Calculated properties

LDA run on orthorhombic W2MoO9 [Cmmm, no. 65], -3% biaxial strain parallel to (010) finished: cell volume per atom = 14.0 Å³ per atom
r²SCAN run on ScCu2InO4 [P-3m1] finished: K_0 = 145 GPa
LDA run on MoSe2, sheet, +2.4% uniaxial strain in its plane, at right angles to a shortest lattice vector, other dimensions held (remark: without LO-TO splitting) finished: top zone-centre optical mode = 356 cm^-1
LDA run on tetragonal ordered HfSn0.5Si0.5O4 [I-4m2, no. 119], +2% biaxial strain parallel to (100) (remark: doubtful) finished: hole effective mass m_h* harmonically averaged over directions = 1.658 mₑ
LDA run on cubic Li3Mg [Fm-3m, no. 225] finished: density = 0.992 g/cm^3, mean distance to the closest neighbouring atom = 2.906 Å, a = 6.711 Å, mean bond length between the Mg site and its 8 nearest neighbours = 2.906 Å
GGA-PBEsol run on 4H-germanium, +1% biaxial strain parallel to (0001) finished: strain perpendicular to the (0001) plane = -0.514 %
GGA-PBEsol run on Al8P5As3 [Pm], on the lattice of Ga8P5As3 (remark: doubtful) finished: electron band mass = 0.32 mₑ
GGA-PBEsol run on Pb2ZrTiO6 [I4mm] finished: density = 8.092 g/cm^3, mean distance to the closest neighbouring atom = 2.046 Å, a = 5.663 Å, unit-cell parameter c = 8.313 Å, mean bond length between the Zr site and its 6 nearest neighbours = 2.105 Å
PET-OMat-S (machine-learned potential) run on rhombohedral TiCuNi2 [R3m, no. 160] finished: cell volume per atom = 12.3 Å³ per atom
SevenNet-l3i5 (machine-learned potential) run on orthorhombic ordered Ti0.5Hf0.5WSi2 [Pmm2, no. 25] finished: frequency of the lowest Γ-point optical mode (negative values denote imaginary frequencies) = 43.12 cm^-1
GGA-PBEsol run on HfZrO4 [P-4m2], -0.8% biaxial strain in the (110) plane finished: strain perpendicular to the (110) plane = 0.326 %
PBE+D3(BJ) run on monoclinic LiBi8InTe14 [P2/m, no. 10], -4.5% uniaxial strain parallel to [010] finished: a = 7.617 Å, cell length b = 4.179 Å, unit-cell parameter c = 23.89 Å, density = 7.822 g/cm^3, mean distance to the closest neighbouring atom = 3.032 Å, shortest Bi–X distance (X in the first shell) = 3.012 Å
r²SCAN run on tetragonal ZrVC2 [P4/mmm, no. 123] finished: single-crystal elastic constant C13 = 113.5 GPa, single-crystal elastic constant C33 = 546.7 GPa, single-crystal elastic constant C44 = 173.2 GPa, ν_H = 0.208, longitudinal wave speed c_L in a polycrystal = 8.924 km s⁻¹, v_t (polycrystal) = 5.421 km s⁻¹
PET-MAD-S 1.6 (machine-learned potential) run on monoclinic ordered PbS0.375Se0.625 [C2/m, no. 12] finished: formation energy from the elements = -0.69 eV atom⁻¹
Stillinger-Weber (force field) run on MoSeTe, sheet, +2% biaxial strain in its plane finished: frequency of the lowest Γ-point optical mode (negative values denote imaginary frequencies) = 136.4 cm^-1
rev-vdW-DF2 run on hexagonal titanium ditelluride [P6_3/mmc, no. 194], with the lattice vectors of MoTe2 finished: mean distance to the closest neighbouring atom = 2.756 Å, mean bond length between the Ti site and its 6 nearest neighbours = 2.756 Å
GGA-PBEsol run on orthorhombic KYHf2O6 [Amm2, no. 38] finished: computed minimum direct band gap = 4.408 eV
LDA run on cobalt chloride, two-dimensional crystal finished: average in-plane Young's modulus of the sheet = 32.39 N/m, largest atomic spin magnetic moment = 2.417 μB
PET-OMAD-S (machine-learned potential) run on trigonal ordered ZnTe0.25S0.25Se0.5 [P3m1, no. 156], -2% biaxial strain parallel to (0001) finished: cell volume per atom = 22.3 Å³ per atom
PBEsol+D3(BJ) run on clinopyroxene magnesium metagermanate, at a pressure of 6 GPa finished: hole effective mass m_h* harmonically averaged over directions = 1.832 mₑ
PW91 run on tetragonal Pb2HfNbO6 [P4/mmm, no. 123], at a pressure of 9 GPa finished: DOS at the Fermi level = 0.400 states/eV per atom
LAK run on rhombohedral PbCdSSe [R3m, no. 160], -1.5% biaxial strain parallel to (0001) finished: electron band mass = 0.35 mₑ
r²SCAN run on Ba2Sr2Sn3Si5 [Cm] finished: computed E_gap = 0.00 eV
GGA-PBE run on B2 BePd [Pm-3m] finished: density of electronic states g(E) within roughly 0.2 eV on either side of the Fermi level = 0.415 states/eV per atom, isotropically averaged Drude plasma energy = 7.057 eV, product of resistivity and electron mean free path, averaged over directions = 7.797 10⁻¹⁶ Ω m²